Computed values

HSE06 predicts that C on B's site next to Mg on B's site in BN in F-43m (charge +1, spin 1/2, about Cs symmetry, nucleus: B with 4 N at 1.53 to 1.57 Å, 1.53 Å from the atom with the most spin, mean of 2 alike) (remark: in a test radical the isotropic part was over 25% off the all-electron value) has a smallest-magnitude principal value of the ¹¹B hyperfine tensor of -14.9 MHz, a principal ¹¹B hyperfine coupling constant with the second-largest absolute value of -18.5 MHz, a largest-magnitude principal value of the ¹¹B hyperfine tensor of -21.3 MHz and a core-polarization contribution to the ¹¹B isotropic hyperfine coupling constant of 0.89 MHz.